Calculated properties

Task: estimate the HSE06 result for interstitial N in amorphous Al2SiO5 (mean over sites) (remark: this method missed its lab check; a learned potential made the glass; HSE06 spreads holes too much in silica; only 1 of 6 sites gave a value).
Answer: vertical CTL (-2 → -1) vs. VBM 1.02 eV and vertical CTL (-2 → -1) depth from the CBM 4.75 eV

Q: What does HSE06 give for Ba on Hf's site in amorphous HfSiO4 (mean over sites) (remark: this method missed its lab check; a learned potential made the glass; only 2 of 6 sites gave a value)?
A: The vertical CTL (-2 → -1) vs. VBM is 0.65 eV and the vertical CTL (-2 → -1) depth from the CBM is 5.26 eV.